Simulation summary

When LaPd2Au3 (Imm2) is calculated with r2SCAN, the intensity reflection coefficient at 450 nm is 54 %, the intensity reflection coefficient at 550 nm is 57 %, the intensity reflection coefficient at 633 nm is 58 % and the intensity reflection coefficient at 650 nm is 57 %.

We ran r2SCAN on ErRuGa3 (Pm-3m) and found that its intensity reflection coefficient at 450 nm is 50 %, its intensity reflection coefficient at 550 nm is 54 %, its intensity reflection coefficient at 633 nm is 57 % and its intensity reflection coefficient at 650 nm is 57 %.